Simulation summary

r²SCAN+U predicts that Na3LaMn3O3(AsO4)3 (No. 176) has a minimum As–O interatomic distance of 1.66 angstrom, a minimum Mn–O interatomic distance of 1.89 angstrom, a minimum Na–O interatomic distance of 2.29 angstrom and a minimum La–O interatomic distance of 2.53 angstrom.
r2SCAN predicts that CaMgPt2 (Pmmm) has a minimum Mg–Pt interatomic distance of 2.74 angstrom and a minimum Ca–Pt interatomic distance of 3.01 angstrom.
r²SCAN+rVV10 predicts that CsZnPS4 (No. 11) has a minimum P–S interatomic distance of 2.04 angstrom, a minimum Zn–S interatomic distance of 2.28 angstrom and a minimum Cs–S interatomic distance of 3.50 angstrom.
r²SCAN+rVV10 gives La4Bi2AsTe (No. 10) a minimum La–As interatomic distance of 3.14 angstrom, a minimum La–Bi interatomic distance of 3.22 angstrom and a minimum La–Te interatomic distance of 3.25 angstrom.
r2SCAN predicts that La2Ni3Ga (No. 69) has a Ni–Ni nearest-neighbor distance of 2.37 angstrom, a minimum Ni–Ga interatomic distance of 2.40 angstrom and a minimum La–Ni interatomic distance of 3.06 angstrom.
r²SCAN+rVV10 gives Cs2RbYBr6 (No. 14) a minimum Y–Br interatomic distance of 2.78 angstrom, a minimum Rb–Br interatomic distance of 3.27 angstrom and a minimum Cs–Br interatomic distance of 3.58 angstrom.
r2SCAN gives Ac2PH2I (No. 164) a minimum Ac–H interatomic distance of 2.52 angstrom, a minimum Ac–P interatomic distance of 3.10 angstrom and a minimum H–I interatomic distance of 3.39 angstrom.
r2SCAN gives La2FeRu3 (No. 166) a minimum Fe–Ru interatomic distance of 2.63 angstrom and a minimum La–Ru interatomic distance of 3.03 angstrom.
r²SCAN+rVV10 gives Ba2SnTeSe5 (Cmc21) a minimum Sn–Se interatomic distance of 2.57 angstrom, a minimum Te–Se interatomic distance of 2.57 angstrom and a minimum Ba–Se interatomic distance of 3.30 angstrom.
r2SCAN gives Pb4HgF10 (No. 166) a minimum Hg–F interatomic distance of 2.30 angstrom and a minimum Pb–F interatomic distance of 2.46 angstrom.
r2SCAN predicts that La2MgSiO6 (R-3) has a minimum Si–O interatomic distance of 1.80 angstrom, a minimum Mg–O interatomic distance of 2.03 angstrom and a minimum La–O interatomic distance of 2.51 angstrom.
r2SCAN predicts that Ti4GeC2Se (No. 187) has a minimum Ti–C interatomic distance of 2.14 angstrom, a minimum Ti–Se interatomic distance of 2.60 angstrom and a minimum Ti–Ge interatomic distance of 2.75 angstrom.